reaction Ru(C2H5)(C5H5)(CO)2 + TiCl4 → RuCl(C5H5)(CO)2 + Ti(C2H5)Cl3 in the gas phase; ωB97X-D3(BJ); Ru-C distance (reacting bond in the first reactant): 2.13 Å; Ru-C Mayer bond order (reacting bond in the first reactant): 0.91; Hirshfeld charge on the Ru in the first reactant: 0.33 e; Ti-Cl distance (reacting bond in the second reactant): 2.16 Å; Ti-Cl Mayer bond order (reacting bond in the second reactant): 1.20; Hirshfeld charge on the Ti in the second reactant: 0.42 e